Ti4Pd3PtGe4 [P-43m, cubic]
functional: rev-vdW-DF2
formation enthalpy: -0.65 eV/atom

Sn2HfSiO8 [Cmm2, orthorhombic]
functional: GGA-PBEsol
formation enthalpy: -2.36 eV/atom